Computed values

Fe5Ni5Si6 (space group Amm2) was studied in PBEsol, where its E_f equals -0.48 eV per atom.
V₃CrO₆ (space group P1) was studied in r²SCAN+U, where its calculated band gap E_g equals 1.12 eV.